First-principles data

We ran hybrid DFT (HSE06) on Os on Ga's site in wurtzite GaN in P63mc (charge +2, spin 1/2, about Cs symmetry, nucleus: Ga with 4 N at 1.91 to 2.05 Å, 3.21 Å from the atom with the most spin, mean of 2 alike) (remark: the isotropic part lacks core polarization) and found that its isotropic ⁶⁹Ga hyperfine coupling a is 42.3 MHz and its axial ⁶⁹Ga hyperfine coupling b (A∥ = a + 2b) is 6.28 MHz.
When Ga-site Mg neighboring O-site C in beta-Ga2O3 (charge +2, spin 1/2, on the O site with 3 Ga at a mean 1.91 Å and the Ga site with 6 O at a mean 2.00 Å, about C1 symmetry, nucleus: Ga with 4 O at 1.79 to 1.94 Å, 2.67 Å from the atom with the most spin) is calculated with DD-PBE0 on HSE06 geometries (remark: the isotropic part lacks core polarization), the isotropic ⁶⁹Ga hyperfine coupling a is 76.5 MHz and the axial ⁶⁹Ga hyperfine coupling b (A∥ = a + 2b) is 4.64 MHz.
We ran PBEsol on HSE06 geometries on Ga-site Ta in zinc blende GaP (charge 0, spin 1, about Td symmetry, nucleus: Ga with 4 P at 2.35 to 2.37 Å, 3.89 Å from the atom with the most spin, mean of 12 alike) (remark: the isotropic part lacks core polarization) and found that its isotropic ⁶⁹Ga hyperfine coupling a is 98.4 MHz and its axial ⁶⁹Ga hyperfine coupling b (A∥ = a + 2b) is 2.67 MHz.
We ran PBEsol on HSE06 geometries on Sn-site Zn neighboring Sn-site Ga in rutile SnO2 (charge -2, spin 1/2, about Cs symmetry, nucleus: Ga with 6 O at 1.93 to 2.09 Å, part of the defect, 2.09 Å from the atom with the most spin) (remark: the isotropic part lacks core polarization) and found that its isotropic ⁶⁹Ga hyperfine coupling a is -54.5 MHz and its axial ⁶⁹Ga hyperfine coupling b (A∥ = a + 2b) is -0.48 MHz.